[PBEsol] NiAl3 (Pnma), cementite-type structure, axes c < a < b, in tension along [100], other stresses relaxed (remark: not checked against measurements): engineering tensile strain at peak stress = 12.5 %
[PBEsol] Mo3Al (Pm-3n), Cr3Si-type structure, in tension along [110], other stresses relaxed (remark: not checked against measurements): engineering tensile strain at peak stress = 22.5 %
[optB88-vdW] Sb2Te3 (R-3m), tetradymite structure, in tension along [2-1-10], other stresses relaxed (remark: not checked against measurements; in r2SCAN+rVV10 an instability sets in before the peak): engineering tensile strain at peak stress = 22.5 %
[RPBE] BeCu (Pm-3m, no. 221), tensile axis ∥ [111], all other σij = 0 (remark: not checked against measurements; in r2SCAN an instability sets in before the peak): engineering tensile strain at peak stress = 25 %
[rev-vdW-DF2] tin disulfide (P-3m1, no. 164), 1T, uniaxial stress, tensile along [10-10], other stress components fully relaxed (remark: not checked against measurements; in r2SCAN+rVV10 an instability sets in before the peak): engineering tensile strain at peak stress = 17.5 %
[RPBE] vanadium aluminum carbide (P63/mmc, no. 194), MAX-phase structure under uniaxial tensile stress along [10-10], lateral and shear stresses relaxed to zero (remark: not checked against measurements): engineering tensile strain at peak stress = 25 %
[r²SCAN] cadmium selenide (P63mc, no. 186), hexagonal wurtzite, tensile loading parallel to [0001], cell otherwise free to deform (remark: not checked against measurements): engineering tensile strain at peak stress = 16.5 %
[r²SCAN] beryllium (P63/mmc, no. 194), tensile axis ∥ [0001], all other σij = 0 (remark: not checked against measurements): engineering tensile strain at peak stress = 17.5 %
[PBEsol] zinc sulfide (F-43m, no. 216), tensile axis ∥ [111], all other σij = 0 (remark: not checked against measurements): engineering tensile strain at peak stress = 15 %
[r²SCAN] TiAl (P4/mmm), L10 structure, in tension along [110], other stresses relaxed (remark: not checked against measurements; in r2SCAN an instability sets in before the peak): engineering tensile strain at peak stress = 13.9 %
[PBEsol] scandium trialuminide (Pm-3m, no. 221), L1_2 phase, under uniaxial tensile stress along [210] (remark: not checked against measurements): engineering tensile strain at peak stress = 17.5 %